1. PbHf(BO3)2 (R-3, #148): DFT-r2SCAN volume 12.3 Å³/atom
2. HgMnTe3O12 (P21/c, #14): r2SCAN+U volume 13.8 Å³/atom
3. HfTi2O6 (C2/m, #12): DFT-r2SCAN volume 11.4 Å³/atom
4. Li3Sr2SbO6 (Fddd, #70): DFT-r2SCAN volume 12.5 Å³/atom
5. La9YAl2N5 (P4/mmm, #123): DFT-r2SCAN volume 23.6 Å³/atom
6. Ir4Cu2Ga9 (P-4c2, #116): DFT-r2SCAN volume 15.6 Å³/atom
7. KLiCdTe2 (Cmc21, #36): r2SCAN+rVV10 volume 30.6 Å³/atom
8. Co2Pt9 (P-3m1, #164): DFT-r2SCAN volume 14.7 Å³/atom
9. Sr2SF2 (P-3m1, #164): r2SCAN+rVV10 volume 20.4 Å³/atom
10. SbAs3O6 (P212121, #19): DFT-PBEsol volume 15.9 Å³/atom
11. CoFeN2 (I-42d): DFT-r2SCAN volume 10.3 Å³/atom
12. Sc5W2O12 (C2/m, #12): PBE0 volume 11.4 Å³/atom